First-principles data

We ran HISS on a pair made of substitutional calcium on the hafnium site and a vacant oxygen site in monoclinic hafnium(IV) oxide in P2₁/c (O site with Hf coordination number 3 and average bond distance 2.08 Å, supercell moment 1 μB for charge +1, 0 μB for charge 0) (remark: one charge is never the lowest (negative U)) and found that its mass-weighted structural difference ΔQ = (Σ mi ΔR_i²)^½ between charge states +1 and 0 is 3.31 amu^½ Å and its maximum atomic displacement between charge states +1 and 0 is 0.23 Å.